Simulation summary

Within HSE06 hybrid DFT, LaY$_{3}$Ag$_{2}$ (P4/mmm) is found to have a V/N of 28.3 A^3/atom. Within PET-OMat-S (machine-learned potential), Co$_{2}$NiIn$_{2}$ (R3m) is found to have a bulk elastic modulus of 115 GPa. Within GGA-PBEsol, Co3Ir4 (I4/mmm) (remark: doubtful) is found to have a magnetization M of 0.62 μ_B/atom. Within r2SCAN meta-GGA, MgFePdPt (Pmmm) is found to have a D(E) averaged from about 0.4 eV below to about 0.4 eV above E$_{F}$ of 0.515 states/eV per atom, a spin polarization near the Fermi level of -57.42 % and a largest on-site spin moment of 3.387 Bohr magnetons. Within r²SCAN+SOC, Sr$_{4}$CaZn (P4/mmm) (-3.6% biaxial strain in the (001) plane) is found to have a V/N of 42.5 A^3/atom. In2SnS (Pmn21) (on the lattice of In2SnSe) was studied in r2SCAN meta-GGA, where its D(E) averaged from about 0.2 eV below to about 0.2 eV above E$_{F}$ equals 0.130 states/eV per atom. Within HSEsol, C$_{2}$H$_{6}$Cl$_{2}$SO (P2$_{1}$) is found to have a computed E$_{gap}$ of 3.82 eV. MgHgZn2Te4 (Amm2) (-1% biaxial strain in the (010) plane) was studied in MN12-SX, where its computed E$_{gap}$ equals 1.36 eV.